Computed values

* *CH3NC(CH3)NCH → *CH3NC(CH3)NC + *H over Ir(111): RPBE//rev-vdW-DF2 (remark: not checked against measurements) energy change of the surface reaction, each species adsorbed on its own -0.30 eV
* CH2C(C)CH2(a) → CH2CC(a) + CH2(a) on the ruthenium (10-11) surface: optB88-vdW//rev-vdW-DF2 (remark: not checked against measurements) energy change of the surface reaction, each species adsorbed on its own 0.02 eV
* the reaction SiI3N(CH3)2* → N(CH3)2* + SiI3* on Si-terminated NbSi2(10-12): RPBE//rev-vdW-DF2 (remark: not checked against measurements) energy change of the surface reaction, each species adsorbed on its own -1.18 eV
* reaction Cu(Me-amd)* → Cu* + Me-amd* on Al-terminated θ-CuAl2(001), Me-amd: N,N'-dimethylacetamidinate: r2SCAN+rVV10//rev-vdW-DF2 (remark: this method puts whole depositions too far uphill; the surface itself rearranges) energy change of the surface reaction, each species adsorbed on its own -0.39 eV
* H atom transfer from adsorbed SiH2Br to the Si-terminated C54-TiSi2(111) surface, leaving SiHBr*: r2SCAN+rVV10//rev-vdW-DF2 (remark: not checked against measurements) energy change of the surface reaction, each species adsorbed on its own -0.30 eV
* TiN(100) (clean surface), reaction pyridine → C5H4N* + H* (by C-H scission, with the H going to the surface's N), 1.16 nm² surface unit cell: rev-vdW-DF2//r2SCAN+rVV10 (remark: not checked against measurements; its electronic state is in doubt) final-state energy with products adsorbed, relative to reactants at infinite separation 0.01 eV
* the reaction SiClF3* → SiF3* + Cl* on Si-terminated Mo5Si3(110): r2SCAN+rVV10//rev-vdW-DF2 (remark: not checked against measurements) energy change of the surface reaction, each species adsorbed on its own -1.40 eV
* dissociation of adsorbed CH2C into adsorbed CHC and an adsorbed H atom on Al-terminated γ-TiAl(110): r2SCAN+rVV10//rev-vdW-DF2 (remark: not checked against measurements; the slab's lower magnetic state isn't used) energy change of the surface reaction, each species adsorbed on its own -0.59 eV
* AlClF2_ads → AlF2_ads + Cl_ads on aluminum-terminated Al3Ti(110): optB88-vdW//rev-vdW-DF2 (remark: this method puts whole depositions too far uphill) energy change of the surface reaction, each species adsorbed on its own 0.44 eV
* non-crystalline SiO2 with 4.1 surface OH groups per square nanometer, reaction O-H* + Ru(EtCp)2 → O-Ru(EtCp)* + EtCpH (Ru(EtCp)2 = bis(ethylcyclopentadienyl)ruthenium) at a full inhibitor layer of butanoic acid (bound by nPrCOOH + OH* → C4H7O2* + H2O; 3.4 per nm²), less one molecule per cell,, 1.45 nm² surface unit cell: HSE06-D3(BJ)//r2SCAN+rVV10 (remark: not checked against measurements; one patch of a glass that a learned potential made; the separated products may be too high; the slab has a lower form) reaction energy between isolated reactants and isolated products 1.68 eV
* the reaction SiCH3* → CH3* + Si* on Co/Si-terminated CoSi(100): rev-vdW-DF2 (remark: not checked against measurements) energy change of the surface reaction, each species adsorbed on its own 0.19 eV
* non-crystalline Al2O3 with 7.2 surface OH groups per square nanometer, reaction O-H* + butanal → O-(butanal·H)*, 1.11 nm² surface unit cell: r2SCAN+rVV10 (remark: not checked against measurements; includes a surface proton's move; one patch of a glass that a learned potential made; other bonds change too; the slab has a lower form) final-state energy with products adsorbed, relative to reactants at infinite separation -0.36 eV
* the reaction CNH* → CN* + H* on Al-terminated Al3Ta(110): rev-vdW-DF2 (remark: not checked against measurements) energy change of the surface reaction, each species adsorbed on its own 0.03 eV
* amorphous SiBCN with 8% H (modelled as Si28B24N54C8H10), reaction B-N + NH3 → B-NH2 + H-N of one molecule with one B-N bond, at one 1.46 Å bond picked for a low transition state, with the attacked B bonded to 1 N and 2 C, and the leaving N to 1 B and 2 Si at angles of 98° and 130° to the bond: r2SCAN+rVV10 (remark: this method missed its lab check on reaction energies; the glass is a bond-switching model; this glass's gap and easiest reactions may be those of defects; the attacked bond doesn't fully break) net reaction energy E_rxn (reference: molecule in vacuum and empty glass matrix, negative values favorable) -0.70 eV
* SiH2OCH(CH2N(CH3)2)(CH3)* → dmap* + SiH2* on Si-terminated NiSi2(111), dmap: 1-dimethylamino-2-propoxide: rev-vdW-DF2 (remark: not checked against measurements) energy change of the surface reaction, each species adsorbed on its own -0.02 eV
* NH2- and H-covered (10-10) face of GaN (one NH2 on each topmost gallium, one H on each topmost nitrogen), etch step *NH + HCl(g) → Cl (on 1 Ga) + *NH-H (HCl splitting its H-Cl bond), 0.99 nm² supercell: RPBE//r2SCAN+rVV10 (remark: not checked against measurements) ΔE_rxn from isolated reactants to product 1.57 eV